Q: What does r2SCAN+rVV10 give for LiAuF4 (I4/mcm)?
A: The magnetization M is 0.0 μB per atom.

Task: estimate the DFT (r2SCAN) result for Y2AlSi2 (P4/mbm).
Answer: magnetization M 0.0 μB per atom